DFT results

LC-ωPBE-D3(BJ)/SMD//B3LYP-D4 with no outer waters predicts that the reaction of [Ag(H2O)5]⁺ with C2H3O2⁻ in water yielding dissolved [Ag(C2H3O2)(H2O)2] plus 3 H2O (ligand, in any protonation state: acetate) (remark: the same calculation in ωB97M-V/SMD missed its lab check; the method's mean absolute error on like measurements is 8.8 log units; a structure keeps a stray imaginary mode) has a log₁₀ K_bind (25 °C) of 6.4.
r2SCAN-D4/SMD//B3LYP-D4 with 12 explicit outer waters predicts that the aqueous equilibrium [Sn(H2O)6]⁴⁺ + F⁻ ⇌ [SnF(H2O)5]³⁺ + H2O (remark: the same calculation in ωB97M-V/SMD missed its lab check; the method's mean absolute error on like measurements is 1.9 log units) has a log₁₀ K_bind (25 °C) of 10.1.
DLPNO-CCSD(T)/CBS//B3LYP-D4 plus ωB97M-V/SMD solvation with no outer waters gives the aqueous equilibrium [ZnCl3(H2O)]⁻ + Cl⁻ ⇌ [ZnCl4]²⁻ + H2O (remark: the same calculation in ωB97M-V/SMD missed its lab check; the method's mean absolute error on like measurements is 9.5 log units) a log₁₀ K_bind (25 °C) of 5.4.
r2SCAN-D4/SMD//B3LYP-D4 with 12 explicit outer waters predicts that the binding of C3H2O4²⁻ to [Ga(C3H2O4)(H2O)4]⁺ in water to give [Ga(C3H2O4)2(H2O)2]⁻ and 2 H2O (ligand, in any protonation state: malonate) (remark: the same calculation in ωB97M-V/SMD missed its lab check; the method's mean absolute error on like measurements is 1.9 log units) has a log₁₀ K_bind (25 °C) of 7.6.
DLPNO-CCSD(T)/CBS//B3LYP-D4 plus ωB97M-V/SMD solvation with no outer waters gives the formation of [GaBr(H2O)5]²⁺ from [Ga(H2O)6]³⁺ and Br⁻ in aqueous solution with release of H2O (remark: the same calculation in ωB97M-V/SMD missed its lab check; the method's mean absolute error on like measurements is 9.5 log units) a log₁₀ K_bind (25 °C) of 10.0.
PBE0-D3(BJ)/SMD//B3LYP-D4 with 12 explicit outer waters gives [PbF(H2O)3]⁺(aq) + F⁻(aq) ⇌ [PbF2(H2O)](aq) + 2 H2O (remark: the same calculation in ωB97M-V/SMD missed its lab check; the method's mean absolute error on like measurements is 2.2 log units) a log₁₀ K_bind (25 °C) of 0.5.
ωB97M-V/SMD//B3LYP-D4 with no outer waters gives the reaction [Ru(H2O)6]³⁺ + C2H4NO2⁻ ⇌ [Ru(C2H4NO2)(H2O)4]²⁺ + 2 H2O in aqueous solution (ligand, in any protonation state: acetohydroxamate) (remark: this method missed its lab check; the method's mean absolute error on like measurements is 8.1 log units) a log₁₀ K_bind (25 °C) of 33.1 and a Δ_rG⦵(25 °C) of -189.1 kJ mol⁻¹.
ωB97M-V/SMD//B3LYP-D4 with no outer waters predicts that the ligand substitution reaction [Co(NH3)2(H2O)4]³⁺ + NH3 → [Co(NH3)3(H2O)3]³⁺ + H2O in water (remark: this method missed its lab check; the method's mean absolute error on like measurements is 8.1 log units; a species may have a lower form) has a log₁₀ K_bind (25 °C) of 11.7 and a Δ_rG⦵(25 °C) of -66.6 kJ mol⁻¹.
LC-ωPBE-D3(BJ)/SMD//B3LYP-D4 with no outer waters gives the reaction [In(H2O)6]³⁺ + C6H8N3O2⁻ ⇌ [In(C6H8N3O2)(H2O)3]²⁺ + 3 H2O in aqueous solution (ligand, in any protonation state: L-histidinate) (remark: the same calculation in ωB97M-V/SMD missed its lab check; the method's mean absolute error on like measurements is 8.8 log units) a log₁₀ K_bind (25 °C) of 29.2.
ωB97M-V/C-PCM//B3LYP-D4 with no outer waters gives NH3 binding to [Ni(NH3)(H2O)5]²⁺ in water (giving [Ni(NH3)2(H2O)4]²⁺ + H2O) (remark: the same calculation in ωB97M-V/SMD missed its lab check) a log₁₀ K_bind (25 °C) of 4.7.
ωB97M-V/C-PCM//B3LYP-D4 with no outer waters gives the aqueous equilibrium [IrCl4(H2O)2]⁻ + Cl⁻ ⇌ [IrCl5(H2O)]²⁻ + H2O (remark: the same calculation in ωB97M-V/SMD missed its lab check) a log₁₀ K_bind (25 °C) of 3.6.
r2SCAN-D4/SMD//B3LYP-D4 with no outer waters predicts that C2H3N3 binding to [Ni(C2H3N3)(H2O)5]²⁺ in water (giving [Ni(C2H3N3)2(H2O)4]²⁺ + H2O) (ligand, in any protonation state: 1,2,4-triazole) (remark: the same calculation in ωB97M-V/SMD missed its lab check; the method's mean absolute error on like measurements is 8.8 log units) has a log₁₀ K_bind (25 °C) of 2.0.